Simulation summary

Crystal & Space group & System & Method & Remark & Result \\
\hline
ZrTi6N7 & I4/mmm & - & MVS & - & D(E) averaged from about 0.4 eV below to about 0.4 eV above E$_{F}$ 0.407 states/eV per atom \\
calcium palladium phosphide (CaPd$_{2}$P$_{2}$) & P2/m & neutral P$_{Pd}$ (site 2 of 2), periodic cell with 30 atoms & optB88-vdW & - & D(E) averaged from about 0.4 eV below to about 0.4 eV above E$_{F}$ 0.354 states/eV per atom \\
PdSnTeSe$_{3}$ & P2$_{1}$ & - & PBEsol & - & D(E) averaged from about 0.4 eV below to about 0.4 eV above E$_{F}$ 0.309 states/eV per atom \\
Sn7Ge6Si3 & P3m1 & Al substituting for Sn (site 5 of 7), 1 in 21 & PBEsol & - & D(E) averaged from about 0.4 eV below to about 0.4 eV above E$_{F}$ 0.156 states/eV per atom \\
intermetallic Sc$_{3}$RuCoGa$_{4}$ & P3 & neutral Co$_{i}$, periodic cell with 27 atoms & HSE06 & - & D(E) averaged from about 0.4 eV below to about 0.4 eV above E$_{F}$ 0.367 states/eV per atom \\
hafnium nickel silicide (HfNiSi$_{2}$) & P4/nmm & Au$_{Ni}$, 1/8 substitution & r²SCAN+rVV10 & - & D(E) averaged from about 0.4 eV below to about 0.4 eV above E$_{F}$ 0.569 states/eV per atom \\
intermetallic AuCu$_{3}$ & Pmmm & neutral Au$_{Cu}$ (next to 4 Au and 8 Cu), periodic cell with 32 atoms & r2SCAN & - & D(E) averaged from about 0.4 eV below to about 0.4 eV above E$_{F}$ 0.280 states/eV per atom \\
Sn$_{2}$Si$_{9}$C & P3m1 & - & MS-B86bl & - & D(E) averaged from about 0.4 eV below to about 0.4 eV above E$_{F}$ 0.151 states/eV per atom \\
intermetallic Ti$_{2}$FeAl$_{3}$ & P6$_{3}$/mmc & - & r2SCAN & - & D(E) averaged from about 0.4 eV below to about 0.4 eV above E$_{F}$ 0.740 states/eV per atom; spin polarisation of the electronic states near the Fermi level -12.37 %; largest local spin magnetic moment μ$_{spin}$ 2.250 μB \\
Zr$_{4}$NbCN$_{4}$ & R3m & - & HSE06 & - & D(E) averaged from about 0.4 eV below to about 0.4 eV above E$_{F}$ 0.305 states/eV per atom \\
Ti6Al2N & P-3m1 & Zn substituting for Al, 1 in 6 & HSE06 & doubtful: the cells may differ in a second way, such as a distortion that only some of them made, so their differences needn't come from the stated change & D(E) averaged from about 0.4 eV below to about 0.4 eV above E$_{F}$ 0.580 states/eV per atom \\
hafnium tungsten titanium oxide (HfWTi$_{2}$O$_{8}$) & P$\bar{4}$m2 & N$_{O}$ (next to 1 Ti and 2 W), 6.25% N doping & r2SCAN & doubtful: the cells may differ in a second way, such as a distortion that only some of them made, so their differences needn't come from the stated change & D(E) averaged from about 0.4 eV below to about 0.4 eV above E$_{F}$ 0.209 states/eV per atom \\
cobalt zirconium silicide (Co$_{2}$ZrSi$_{2}$) & I4/mmm & Ga$_{Co}$, 1/10 substitution & r2SCAN & - & D(E) averaged from about 0.4 eV below to about 0.4 eV above E$_{F}$ 0.523 states/eV per atom \\
Pd3Ag13 & Amm2 & Li substituting for Pd (next to 11 Ag and 1 Pd), 1 in 6 & vdW-DF3-opt1 & - & D(E) averaged from about 0.4 eV below to about 0.4 eV above E$_{F}$ 0.273 states/eV per atom \\
indium tantalum niobium nitride (In$_{2}$TaNbN$_{4}$) & P$\bar{6}$m2 & C$_{N}$ (next to 3 In and 3 Nb), 6.25% C doping & rev-vdW-DF2 & - & D(E) averaged from about 0.4 eV below to about 0.4 eV above E$_{F}$ 0.176 states/eV per atom \\
intermetallic La$_{6}$NiSn$_{2}$ & P31m & neutral V$_{Sn}$, periodic cell with 27 atoms & HSE06 & doubtful: the cells may differ in a second way, such as a distortion that only some of them made, so their differences needn't come from the stated change & D(E) averaged from about 0.4 eV below to about 0.4 eV above E$_{F}$ 0.852 states/eV per atom \\
intermetallic Ti$_{2}$ZnAl$_{3}$ & P6$_{3}$/mmc & neutral Al$_{Zn}$, periodic cell with 36 atoms & HSE06 & - & D(E) averaged from about 0.4 eV below to about 0.4 eV above E$_{F}$ 0.437 states/eV per atom \\
Pd2B & Pnnm & Mo substituting for Pd, 1 in 16 & PBEsol & - & D(E) averaged from about 0.4 eV below to about 0.4 eV above E$_{F}$ 0.358 states/eV per atom \\
intermetallic Hf$_{4}$RhZn & P4/mmm & Nb$_{Hf}$ (13-fold site), 1/16 substitution & r2SCAN & - & D(E) averaged from about 0.4 eV below to about 0.4 eV above E$_{F}$ 0.598 states/eV per atom \\
MoCuAl10 & P-1 & neutral Al vacancy (next to 9 Al and 3 Cu), 36-atom cell & PBEsol & - & D(E) averaged from about 0.4 eV below to about 0.4 eV above E$_{F}$ 0.475 states/eV per atom \\
lanthanum platinum gallium silicide (La$_{2}$Pt$_{3}$GaSi$_{4}$) & C222 & Sr$_{La}$, 1/6 substitution & r²SCAN+D3(BJ)-ATM & - & D(E) averaged from about 0.4 eV below to about 0.4 eV above E$_{F}$ 0.321 states/eV per atom \\
intermetallic Rh$_{3}$NiAl$_{4}$ & P4/mmm & Ir$_{Rh}$ (14-fold site), 1/12 substitution & vdW-DF-C09 & - & D(E) averaged from about 0.4 eV below to about 0.4 eV above E$_{F}$ 0.360 states/eV per atom \\
niobium tungsten sulfide (Nb$_{3}$WS$_{8}$) & Cm & neutral B$_{i}$, periodic cell with 36 atoms & rVV10 & - & D(E) averaged from about 0.4 eV below to about 0.4 eV above E$_{F}$ 0.390 states/eV per atom \\
intermetallic PdAgZnIn & F$\bar{4}$3m & - & PBEsol & - & D(E) averaged from about 0.4 eV below to about 0.4 eV above E$_{F}$ 0.294 states/eV per atom \\
Mg$_{2}$Sc$_{2}$Au$_{2}$AgZn & P$\bar{4}$m2 & neutral V$_{Sc}$, periodic cell with 32 atoms & PBEsol & - & D(E) averaged from about 0.4 eV below to about 0.4 eV above E$_{F}$ 0.554 states/eV per atom \\
hafnium tantalum carbide (HfTa$_{5}$C$_{6}$) & P$\bar{3}$m1 & neutral V$_{C}$ (site 2 of 3), periodic cell with 48 atoms & r²SCAN+SOC & - & D(E) averaged from about 0.4 eV below to about 0.4 eV above E$_{F}$ 0.292 states/eV per atom \\
MgSc3Au2 & Pmc21 & In substituting for Mg, 1 in 4 & HSE06 & - & D(E) averaged from about 0.4 eV below to about 0.4 eV above E$_{F}$ 0.427 states/eV per atom \\
Mg2IrAl3 & P63/mmc & - & PBEsol & - & D(E) averaged from about 0.4 eV below to about 0.4 eV above E$_{F}$ 0.396 states/eV per atom \\
scandium platinum silicide (ScPt$_{5}$Si) & P4/mmm & - & TM & - & D(E) averaged from about 0.4 eV below to about 0.4 eV above E$_{F}$ 0.345 states/eV per atom \\
Ti$_{5}$Ge$_{3}$O & P6$_{3}$/mcm & vanadium on the titanium site (8-fold site), 1/20 substitution & r²SCAN+SOC & - & D(E) averaged from about 0.4 eV below to about 0.4 eV above E$_{F}$ 0.523 states/eV per atom \\
rubidium niobium fluoride (Rb$_{2}$NbF$_{6}$) & P$\bar{3}$m1 & O$_{F}$, 1/18 substitution & PBEsol & doubtful: it relaxed to a cell whose proportions differ from the given one's by over 8% & D(E) averaged from about 0.4 eV below to about 0.4 eV above E$_{F}$ 0.711 states/eV per atom \\
BaSr2AlO & Pmmm & neutral Sr vacancy, 30-atom cell & HSE06 & - & D(E) averaged from about 0.4 eV below to about 0.4 eV above E$_{F}$ 0.589 states/eV per atom \\